| Compound | Symmetry | Case | Functional | Remark | Result |
|---|---|---|---|---|---|
| the aqueous conversion of [Ba(C2H7O7P2)(H2O)6]⁺ (dodecahedral, singlet, ligand bound by 2 phosphoryl O, protonated at alcohol O and phosphoryl O ×3) to [Ba(C2H7O7P2)(H2O)7]⁺ (capped square antiprismatic, singlet, ligand bound by 1 alcohol OH and 1 phosphoryl O, protonated at coordinated alcohol O and phosphoryl O ×3) | - | balanced by liquid water; ligand, in any protonation state: 1-hydroxyethane-1,1-diphosphonate | ωB97M-V/SMD//B3LYP-D4 with no outer waters | not checked against measurements | change in standard Gibbs free energy at 25 °C 23.6 kJ mol⁻¹ |
| monoclinic HfO₂ | - | complex of an O-site vacancy and a Hf-site vacancy, O site in a shell of 3 Hf, mean radius 2.08 Å, charge states -2 and -3 with net moments of 0 μB and 1 μB respectively, the -3 state being metastable | hybrid DFT (HSE06) | from an extrapolated curve; such barriers missed their lab check, and real ones can be far lower | Marcus electron-capture barrier, q = -2 0.16 eV |
| uncoated wurtzite-phase ZnO (101̄0) | - | ordered monolayer of the thiol C6H6S (R-SH → RS* + H*, R = phenyl, H* on a surface anion), packing density 2.39 molecules/nm², 2 per supercell | rev-vdW-DF2 | this kind of calculation missed its lab check | adlayer thickness from the outermost atom of the uncoated surface to that of the adsorbates, disregarding hydrogen 3.5 Å |
| uncovered amorphous InGaZnO₄ surface | - | one impact of a neutral 35 eV Ar atom, normally incident, offset 0.1 Å from the centre of the widest interatomic gap at the top, straight-line path 1.13 Å from the O 1.8 Å below the top and 1.83 Å from the Zn 2.4 Å below the top, Ts = 0 K | r2SCAN molecular dynamics | one trajectory, not a mean; a learned potential made the glass | maximum depth d_max of Ar below the topmost host atom (negative above it) 3.82 Å; minimum projectile–Ga separation during the impact 2.56 Å; minimum projectile–In separation during the impact 1.79 Å; minimum projectile–O separation during the impact 1.68 Å; minimum projectile–Zn separation during the impact 1.70 Å; largest recoil energy imparted to any one oxygen atom of the target 7.54 eV |
| transition state for diffusion of C into the Al-terminated γ-TiAl(110) surface | - | indices of the four-atom cell, 1.5 C atoms/nm², between its most stable site up to 2.15 Å deep and that 2.15 to 5 Å deep | rev-vdW-DF2 | a whole plane shifted sideways, so it may depend on the slab's size | vertical position of C above the clean surface's outermost atoms -4.70 Å; C–Al nearest-neighbour distance 1.89 Å; C–Ti nearest-neighbour distance 1.94 Å; Bader charge on C -2.45 e |
| P substituting for Si at the coincidence interface of C54 TiSi2(001) with two sheets of graphene | - | substituting on the most compressed Si site, one solute atom per 0.59 nm², matched at 1:4 surface cells, rotated by 0.1°, graphene strained by -2.8% and -3.4%, with a the shortest axis and c the longest | r2SCAN+rVV10 | not checked against measurements; an idealized interface, with no sites tried inside the graphene | bulk-to-segregation-site energy difference for the solute, substitutional in bulk TiSi₂ as reference (negative = exothermic segregation) 0.17 eV |
| Ge DB backed by three Ge atoms near the Ge(001)/GeO₂ interface | - | 1.5 Å into the Ge from interface 2, total charge -1, reaction: Ge-H + H in a bond of the channel → bare Ge + H2 | r2SCAN + harmonic transition-state theory | one path at one site in one model; the bonds that change differ from those named; may include a change elsewhere in the stack; an end point may not be fully relaxed; only H's modes are counted; no tunnelling; not checked against measurements | forward H/D kinetic isotope effect at 125 °C 3.0; forward H/D kinetic isotope effect at 400 °C 2.0 |
| amorphous In-Zn mixed oxide with a molar In-to-Zn ratio of 1:1 | - | O atom (bonded to 2 In and 2 Zn; 2.68 Å from the defect) at interstitial H (charge -1; as a hydroxyl; nearest metals Zn at 2.3 Å, In at 2.5 Å, Zn at 2.5 Å, Zn at 2.7 Å and In at 3.0 Å) | DFT (r2SCAN) | such values missed their lab check; a learned potential made the glass; it may ionize in a larger cell; metals trap two of the electrons, and in HSE06 such forms are almost never as stable as charge +1; includes a lasting rearrangement of the glass | ¹⁷O C_Q 2.48 MHz; quadrupolar asymmetry 0.68 |
| amorphous In-Ga-Zn-O (In:Ga:Zn = 2:1:2) | - | In atom (neighbours O at 2.07, 2.13, 2.20 and 2.21 Å; H at 1.83 Å; nearest metal Ga at 2.94 Å; 1.83 Å from the defect) at interstitial H (charge -1; as H on metal; nearest metals In at 1.8 Å, In at 2.0 Å, Zn at 2.4 Å, Zn at 2.7 Å and In at 3.2 Å) | r2SCAN ΔSCF | not checked against measurements; a learned potential made the glass; usually not the lowest form at this charge; without the cell's charged background, about 0.2 eV higher per unit of positive charge | ΔEB(In 3d) with respect to the pristine-film In average 0.01 eV |
| cyclo[CH(SiI₃)CHCHCHCH]* → Cp(ads) + SiI₃* on the Co/Si-terminated (110) surface of CoSi₂ | - | - | rev-vdW-DF2 | - | length of the breaking Si-C bond in the transition state 2.36 Å; magnitude of the TS imaginary frequency with the slab atoms held fixed 171 cm⁻¹; net charge on the adsorbate at the saddle point (Bader partitioning) -0.73 e; change in forward activation energy on including zero-point energy -0.06 eV |
| elementary step OH* → H* + O* over the Si-terminated (210) surface of HfSi (cell axes b < c < a) | - | - | harmonic transition-state theory on optB88-vdW//rev-vdW-DF2 | the same calculation in rev-vdW-DF2 missed its lab check on barriers | decadic logarithm of the forward rate coefficient in s⁻¹ at 200 °C 1.0; decadic logarithm of the forward rate coefficient in s⁻¹ at 300 °C 2.9; decadic logarithm of the forward rate coefficient in s⁻¹ at 400 °C 4.2; log10 of the backward rate constant in site⁻¹ s⁻¹ at 300 °C and unit coverages -2.9 |
| amorphous Ga-Zn oxide (Ga:Zn = 1:5) | - | Zn atom (bonded to 4 O at 1.89 to 2.11 Å), defect-free, quenched sample 6 | DFT (r2SCAN) | such values missed their lab check; a learned potential made the glass | ⁶⁷Zn quadrupole coupling C_Q (eQV_zz/h) 41.9 MHz; quadrupolar asymmetry 0.59 |
| thermal TiSi₂ ALD on Si-terminated C49-TiSi₂(021) (a < c < b) using TiF₄/SiH₃Cl cycles | - | doses: 10 Pa for 2 s then 100 Pa for 10 s, with 5 s purges | a mean-field microkinetic model on rev-vdW-DF2 (worse than guessing on published processes) | this model missed its lab check; some by-products' volatility is assumed; saturation is unsure, as dense layers rebuild the surface; the precursor may go on decomposing, so the real window may end far lower; a dose's limit may be the assumed depth at some temperatures | minimum temperature of the ALD window, scanned from 50 to 400 °C 125 °C; upper temperature limit of the ALD window (scanned from 50 to 400 °C) 400 °C |
| near-interface H interstitial in nitrided SiO₂/4H-SiC on the polar faces | - | defect 0.3 Å deep in amorphous SiO₂ from interface no. 2, nitridated SiO₂ on the C face of (0001̄) 4H-SiC, bonding to 1 N at net charge +1 and 1 C at -1 | DFT (r2SCAN) | one site in one model; a metastable level in HSE06; includes a wider rearrangement of the stack; its rebonding leaves an atom further out short of a bond; the same calculation in HSE06 missed its lab check | thermodynamic transition level ε(+1/0) relative to the 4H-SiC valence band maximum 0.94 eV; thermodynamic transition level ε(0/-1) relative to the 4H-SiC valence band maximum 1.18 eV |
| HfSiO₄ | I4₁/amd | Fe substitutional on Hf, charge -2, spin 2, about D2d symmetry, nucleus: Si with 4 O at 1.60 to 1.64 Å, 3.6 Å from the atom with the most spin, mean of 4 alike | DD-PBE0 on HSE06 geometries | - | net spin within the atom's Voronoi cell 0.003 electrons |
| second transition state in the aqueous cleavage of the Si-Ge bond of SiH(OH)2-GeH3 (a cluster model of SiGe) by F⁻ with NH4⁺ | - | 3 further explicit waters, etchant at 1 mol/L, its parts already together, associative path; at this point: Si-Ge breaks | B3LYP-D4/C-PCM | - | interatomic distance r(Si-Ge) for the bond to the departing group 3.049 Å; magnitude of the imaginary wavenumber 99 cm⁻¹ |
| Al at the coherent Σ3 (112)[11̄0] twin STGB of W (bcc) | - | substitutional at W site, 1.36 solute atoms/nm² | LAK + Landauer transport | the same calculation in r2SCAN missed its lab check on pure metals' clean boundaries; the functionals differ widely on the added resistance; may not be converged | impurity-induced excess boundary resistance (resistance × area) 0.27 fΩ m²; RA 1.38 fΩ m²; 1 − T̄ (T̄ = mean electron transmission probability) 50.2 %; G/A (Landauer) 0.3646 ×10¹⁵ S/m² |
| GaSb-I | - | Bi substitutional on Ga, Δμi = 0 for all elements, relative to the elemental phases | r2SCAN+rVV10 with HSE06 band edges | an unsure finite-size correction; not checked against measurements | formation energy for EF in the middle of the band gap 1.93 eV; most stable charge state with the Fermi level at midgap 1 e |
| bare Ge(100), with buckled dimers (p(2×2)) | - | C atom (in C2H5; bonded to 2 H and C, and to Ge of the surface) of reacted GaEt3 (split into C4H10Ga (on Ge) and C2H5 (on Ge)), coverage 0.78 per nm² | PBEsol ΔSCF on r2SCAN+rVV10 geometries | not checked against measurements; other products may be lower | core-level binding-energy shift of C 1s with respect to C bonded to 2 H, C and Ga in GaEt3 vapor -0.83 eV |
| amorphous phase of WO₃ | - | one Ar atom, at the transition state in the bottleneck of one simulation cell, centered 2.71 Å from the nearest atom of the unperturbed glass, shortest contact Ar···O 2.97 Å | r2SCAN+rVV10 | a learned potential made the glass; its cells are open ones, with large voids; a lower path may be missing; the top is approximate, as no saddle converged | highest harmonic frequency of the guest (host atoms fixed) 110 cm⁻¹; 2nd largest harmonic wavenumber of the guest species with the host immobilized 40 cm⁻¹ |
| diffusion of the pair of substitutional Cu and a vacancy on Ni sites along the Σ5 (210)[001] symmetric tilt grain boundary in CsCl-type NiAl | - | - | RPBE | not checked against measurements | defect segregation energy with respect to bulk NiAl (negative = bound) -0.33 eV |
| Al₃Sc | Pm3̄m | indium atoms randomly occupying aluminum lattice sites, c = 5.8/100 per lattice site, or 8% relative to Al sites only, static ions, directional average | r2SCAN + Kubo-Greenwood on PBEsol geometries | the extrapolation to zero broadening is over 20% unsure | ρ_res 3.9 μΩ·cm; residual resistivity per unit defect concentration 0.68 μΩ cm per % of sites |
| the aqueous oxidation of the Si-H bond of SiH(SiH3)2-H (a cluster model of silicon) by HO2⁻ | - | 2 further explicit waters, etchant at 1 mol/L, multistep oxidation | ωB97M-V/SMD//B3LYP-D4 | this method missed its lab check; probably too high, as this functional overestimates saddles with a long O-O bond | gas-phase electronic component of the free-energy barrier at 25 °C -63.5 kJ mol⁻¹; continuum solvation term of the activation Gibbs energy ΔG‡ at 25 °C 94.4 kJ mol⁻¹; zero-point vibrational energy (ZPVE) contribution to the Gibbs energy of activation at 25 °C 4.4 kJ mol⁻¹; thermal correction to ΔH‡ at 25 °C (ZPE not included) -1.3 kJ mol⁻¹; contribution of the entropy of activation to ΔG‡ at 25 °C (−TΔS‡) 53.5 kJ mol⁻¹ |
| hydroxylated monoclinic ZrO2(-111), with 4.5 bridging OH per nm² | - | C atom (bonded to 2 H and 2 C) of intact adsorbed EtCOOH, coverage 0.75 per nm² | HSE06 ΔSCF on r2SCAN+rVV10 geometries | its lab check passed, but had no case like this; at best metastable, as a reacted form is lower; a bond of the surface opens | BE(C 1s) relative to E_vac of the surface prior to adsorption (single-line experimental calibration) 290.29 eV |